1. intermetallic Fe2Ni3Al3 (#38): DFT-LDA (remark: doubtful) bulk elastic modulus 196 GPa
2. intermetallic Ti3Fe2Ga (#123), (110) facet, 8.2 Å thick film: r²SCAN average nearest-neighbor distance 2.488 Å, geometric slab thickness excluding atomic radii 6.578 Å, shortest interatomic distance d_min 2.324 Å
3. intermetallic Sr4Ag (#166), gold incorporated on the silver sublattice (Au_Ag), 1 in every 7 substituted: GGA-PBEsol density of states within about 0.4 eV of the Fermi energy 0.991 states/eV per atom
4. AlAs3In4P2 (#8), (010) facet, 8.4 Å thick film: HSE calculated lowest direct band-gap energy E_dir 1.868 eV